DFT results

rev-vdW-DF2 run on loss of the acetylacetonate ligand from Al(acac)(CH3)* giving Al(CH3)* + acac* on Al-terminated NiAl(100), acac: acetylacetonate (remark: this method missed its lab check) finished: energy barrier for the surface reaction from the adsorbed initial state = 0.97 eV
PBEsol ΔSCF on r2SCAN+rVV10 geometries run on p(2×1)-O/W(110) (0.5 ML, threefold hollow), surface W atom (bonded to O and 10 W, and to C of the adsorbate; 1.1 Å below the adsorbate-free surface's top heavy atom; one of 2 alike) beside the adsorbed product of the step InMe3 → InMe2* + Me*, surface concentration Γ = 0.88 nm⁻² (remark: its lab check passed, but had no case like this; the product may have lower forms) finished: W 4f7/2 BE (vs. EF, one-point calibration to experiment) = 31.58 eV, W 4f7/2 relative binding energy (substrate line set to zero) = 0.18 eV